First-principles data

We ran MS1 on Pt3Pd2Fe4 (space group No. 42) (remark: doubtful: it includes the strain energy of another functional's geometry) and found that its Fe4Pd5–Fe4Pt5 mixing energy (I4/mmm endmembers as reference) is -20.55 meV/atom.